DFT results

Within ωB97M-V//ωB97X-D3(BJ), gaseous TiFCl (name: chlorofluorotitanium) (remark: not checked against measurements) is found to have an adiabatic IP of 7.97 eV and a VEA of 1.12 eV. the gas-phase dissociation MoCpMe⁻ → MoCp⁻ + CH3 was studied in ωB97M-V//ωB97X-D3(BJ) (remark: not checked against measurements), where its fragmentation energy at 0 K equals 2.61 eV.